## a shorted capacitor of wurtzite Al0.67Sc0.33N (0001) between Mo(110) electrodes, 6 cation planes thick, ordered alloy with zigzag chains of the rarer cation, bcc Mo strained to fit the film, abrupt single-domain model, at the interface that the polarization points toward
r2SCAN+rVV10 results
remark: not checked against measurements
density of atomic contacts across the interface between film-side Sc and electrode-side Mo: 15.7 per nm²
shortest contact distance between film Sc and electrode Mo atoms: 2.78 Å
average Sc(film)–Mo(electrode) bond length: 3.44 Å